intermetallic TaV$_{2}$Pd$_{9}$ [P$\bar{3}$m1, no. 164] by r2SCAN meta-GGA (remark: doubtful) → excess enthalpy over a mechanical mixture of Pm$\bar{3}$m VPd$_{3}$ and Pm$\bar{3}$m TaPd$_{3}$ -79.87 meV/atom